We ran DFT (PBEsol) on Cr substituting for Ni in Ni3Si in Pm-3m (1 in 24) and found that its density of states within about 0.4 eV of the Fermi level is 0.623 states/eV per atom, its spin polarisation near the Fermi level is -1.46 %, its net spin moment of the cell is 4.205 μB and its largest spin moment on one atom is 2.233 μB.
We ran r2SCAN meta-GGA on a Sr atom occupying a Sc lattice site in thortveitite (Sc$_{2}$Si$_{2}$O$_{7}$) (1/6 substitution) and found that its substitution energy is 4.06 eV.
We ran r2SCAN+rVV10 on a Ga atom occupying a Si lattice site in orthorhombic FeAl$_{3}$Si$_{2}$ in Pbcn, orthorhombic (1/8 substitution) and found that its density of states within about 0.4 eV of the Fermi level is 0.247 states/eV per atom.
We ran vdW-DF2 on tetragonal Ni$_{4}$Au$_{3}$ (100) in I4/mmm, tetragonal (6.9 Å slab) and found that its net magnetic moment is 0.35 μB/atom.
We ran HSE06 hybrid DFT on a thin (100)-oriented layer of MoRu$_{2}$Ni (~8 Å thick ({11-20} of the parent hexagonal lattice), outermost Ni replaced by Cu) and found that its calculated band gap is 0.00 eV.
When orthorhombic TaNb$_{2}$Ru$_{5}$ (100) in Pbam, orthorhombic (10.8 Å slab) is calculated with r2SCAN meta-GGA, the work function is 4.12 eV.
We ran DFT-LDA on monoclinic Pd$_{10}$CdNi in C2/m, monoclinic and found that its net magnetic moment is 0.22 μB/atom.
We ran WC on tetragonal BeCN$_{2}$ (100) in I-4m2, tetragonal (14.8 Å slab) and found that its calculated band gap is 3.81 eV.
We ran WC on orthorhombic TiVO$_{4}$ in C222$_{1}$, orthorhombic (remark: doubtful: it includes the strain energy of another functional's geometry) and found that its formation energy is -2.83 eV/atom.
When a sheet of HfZrSn2Se8 is calculated with MACE-MPA-0 (machine-learned potential), the energy of mixing from ZrSnSe4 and HfSnSe4 as such sheets is 1.102 meV/atom.
We ran PET-MAD-S 1.6 (machine-learned potential) on hexagonal BaPtBi (11-20) in P6$_{3}$/mmc, hexagonal (4.7 Å slab) and found that its surface energy is 0.54 J/m2.
We ran PBEsol+DMFT on tetragonal NbW$_{3}$Co$_{8}$ in P-4m2, tetragonal and found that its largest lasting moment of a d shell in the paramagnet is 0.349 μB, its largest instantaneous moment of a d shell is 1.743 μB and its mass enhancement of the quasiparticles is 1.438.